DFT results

According to HSEsol, Bi substituting for Te in Ga4TeSe3 (P3m1) (1 in 4) (remark: doubtful: the step to a band edge, which was taken from another method's bands, may not hold here) has a computed energy of the lowest unoccupied state relative to the highest occupied state of 0.000 eV.